Computed values

monoclinic hafnium oxide [P2_1/c], Ag_Hf center, net magnetization 0 μB (q = -1), 1 μB (q = -2) / DD-r2SCAN + one-dimensional multiphonon theory with HSE06 coupling (remark: the host also self-traps holes; other routes probably dominate; such values missed their lab check badly, and real capture can be far faster) / direct multiphonon capture cross-section at 300 K (hole capture at charge -2) 1e-17 cm²